First-principles data

Calculations on an Al dopant on an In site (Al(In)) (site 4 of 6) in As2 Ga1 In6 Sb5 (R3m) (16.7% Al) with WC yield a computed gap between filled and empty levels of 0.000 eV.
Calculations on a neutral P-site vacancy (V(P)) in As1 In2 P1 (P3m1) (36-atom cell) with r2SCAN yield a computed gap between filled and empty levels of 0.000 eV.